DFT results

compound	space group	functional	remark	mixing enthalpy with respect to R-3m Hf3Rh4In and R-3m Ti3Rh4In [meV atom⁻¹]
monoclinic Hf5TiRh8In2	P2/m	HISS	doubtful: it includes the strain energy of another functional's geometry	3.757